PBE gives Pb2ZrTiO6 (PZT 50/50) (Amm2) a mean electron mass of 0.96 m_e.

PBEsol gives cubic perovskite BTO (+2.4% equibiaxial strain in (001), other strain components zero) a mean electron mass of 0.60 m_e. Experiment gives unstrained BaTiO3 (P4mm) an electron mass of 6.5 m_e.

PBEsol gives La4LuO12Sc3 (P-1) ([001] axis strained by +2%, remaining dimensions unchanged) a mean electron mass of 1.42 m_e.

PBE gives Pb2HfZrO6 (P4/mmm) (remark: doubtful) a mean electron mass of 0.27 m_e.

PBE predicts that ordered AlAs0.5Sb0.5 (P3m1) (remark: doubtful: the gap is so narrow that the bands may be inverted) has a mean electron mass of 0.09 m_e.

GFN1-xTB (tight binding) predicts that C4HfSi3 (P3m1) (at p = 20 GPa) has a mean electron mass of 3.28 m_e.

TPSS gives AlLa2LuO6 (C2/m) a mean electron mass of 0.99 m_e.

GLLB-SC gives HfZrTi2O8 (Cm) (remark: doubtful) a mean electron mass of 2.85 m_e.

AM05 predicts that HfO5W (I4mm) has a mean electron mass of 0.41 m_e.

PBEsol gives Pb2ZrSnO6 (Amm2) (-2.25% biaxial strain in the (100) plane, other dimensions held) a mean electron mass of 0.30 m_e.

PBEsol gives AlGaIn2O6 (Cm) (+4.5% [001]/[010] shear strain) a mean electron mass of 0.23 m_e.

optB88-vdW predicts that AsScSe2Te (R3m) has a mean electron mass of 0.42 m_e.

SCAN predicts that Ge7Si5 (P3m1) (remark: doubtful: the gap is so narrow that the bands may be inverted) has a mean electron mass of 0.25 m_e.

PBE predicts that delafossite CuTaN2 (R-3m) (+1.6% biaxial strain in the (10-10) plane, other dimensions held) (remark: doubtful) has a mean electron mass of 0.40 m_e.

LAK predicts that H2INaO2 (Cmcm) (remark: doubtful) has a mean electron mass of 0.67 m_e.

PBEsol predicts that Al6AsP2Sb3 (Pmm2) has a mean electron mass of 0.26 m_e.

LDA+U gives Bi2O6PbTi (R3) a mean electron mass of 0.83 m_e.

PBEsol gives LiNaNbO6Ta (R3) a mean electron mass of 1.08 m_e.

GLLB-SC gives a sheet of ScSbSeTe2 (+1% biaxial strain in its plane) a mean electron mass of 0.32 m_e.

r2SCAN gives Sr2HfSnO6 (Fm-3m) a mean electron mass of 0.36 m_e.

PBE predicts that AgCl6CsInRb (F-43m) has a mean electron mass of 0.27 m_e.

LAK predicts that layered perovskite strontium orthotitanate ((110) biaxial strain, ε = -2%) (remark: doubtful) has a mean electron mass of 0.69 m_e.

PBEsol predicts that ordered Sc0.6Al0.4N (Immm) ((001) biaxial strain, ε = +0.5%) has a mean electron mass of 0.31 m_e.

PBEsol gives GeMg4O8Si (P3m1) ([0001] axis strained by +1.6%, remaining dimensions unchanged) a mean electron mass of 0.40 m_e.

PBE predicts that NbO10Ta2V (Amm2) (at p = 5 GPa) (remark: doubtful) has a mean electron mass of 1.44 m_e.

r2SCAN gives BrCsGeI2 (Cm) a mean electron mass of 0.20 m_e.

PBEsol predicts that BeCrN2 (P63/mmc) (remark: doubtful) has a mean electron mass of 1.58 m_e.

LAK gives N8Pb3Si3 (R-3m) (remark: doubtful: the gap is so narrow that the bands may be inverted) a mean electron mass of 0.13 m_e.

r2SCAN predicts that orthorhombic iron(II) disulfide (+3% equibiaxial strain in (001), other strain components zero) has a mean electron mass of 1.60 m_e.

mBJ predicts that layered lithium niobite (at p = 3 GPa) has a mean electron mass of 1.82 m_e.

PBE gives ordered Sn0.5Si0.5O2 (F-43m) a mean electron mass of 0.47 m_e.

PBE gives In3Al4P5As2 (Cm) (+2.4% shear strain between [001] and [010]) a mean electron mass of 0.11 m_e.